| compound | symmetry | method | result |
|---|---|---|---|
| MgNiPt2 | P4/mmm | r²SCAN | site-projected magnetic moment of Ni 0.90 μ_B; site-projected magnetic moment of Pt 0.20 μ_B |
| Ba7Al4Si9 | Fmm2 | r²SCAN | elastic stiffness C44 35.0 GPa; elastic stiffness C55 29.7 GPa; elastic stiffness C66 33.7 GPa |
| Na2BaTiO4 | I-42m | r²SCAN | per-atom electron population of the occupied Ba(5p) states 5.9; centroid of the occupied Ba 5p PDOS (E_VBM = 0) -10.62 eV; per-atom electron population of the occupied Ti(3d) states 2.1; centroid of the occupied Ti 3d PDOS (E_VBM = 0) -1.81 eV; per-atom electron population of the occupied O(2p) states 5.1; centroid of the occupied O 2p PDOS (E_VBM = 0) -1.16 eV |
| K2TlBiCl6 | R3 | r2SCAN+rVV10 | effective hole mass parallel to the ab plane 0.62 m_0; m*_h,∥c 0.72 m_0 |
| Ca2Pd5Al2Sn | P4/mbm | r²SCAN | imaginary part of the interband dielectric function at 0.5 eV 64; imaginary part of the interband dielectric function at 0.75 eV 55; imaginary part of the interband dielectric function at 1 eV 37; imaginary part of the interband dielectric function at 1.25 eV 26; imaginary part of the interband dielectric function at 1.5 eV 20; imaginary part of the interband dielectric function at 2 eV 12 |
| CuMnOsO6 | P-31c | r2SCAN+U | site-projected magnetic moment of Cu -0.53 μ_B; site-projected magnetic moment of Mn 2.74 μ_B; site-projected magnetic moment of Os 0.77 μ_B |
| Ba2Bi2CuZnF14 | C2/c | r2SCAN shifted to the HSE06 gap | long-wavelength refractive index 1.57; ε_inf 2.46; refractive index n (λ = 589 nm) 1.58; long-wavelength refractive-index anisotropy 0.007; double refraction for 589 nm light 0.007; Abbe's number 76 |
| Pd3Zn3Si | R-3m | r²SCAN | real part ε_1 of the complex permittivity for 633 nm light -12; optical dielectric constant (imaginary part, 633 nm) 9.7 |
| BaCo2AsP | I4mm | r²SCAN | average QTAIM atomic volume of Ba 25.4 Å^3; average QTAIM atomic volume of Co 12.4 Å^3; average QTAIM atomic volume of As 22.9 Å^3; average QTAIM atomic volume of P 20.6 Å^3 |
| Ti6Nb5Pd | Immm | r²SCAN | orbital-resolved DOS at E_F for Ti 3d (eV⁻¹ per Ti atom) 1.37; orbital-resolved DOS at E_F for Nb 4d (eV⁻¹ per Nb atom) 1.22; orbital-resolved DOS at E_F for Pd 4d (eV⁻¹ per Pd atom) 0.19 |
| Mn5As4 | I4/m | r²SCAN | magnetic moment per atom 0.00 μ_B/atom |
| YRh3C | Pm-3m | r²SCAN | average Bader charge of Y 1.74 e; average Bader charge of Rh -0.32 e; average Bader charge of C -0.79 e |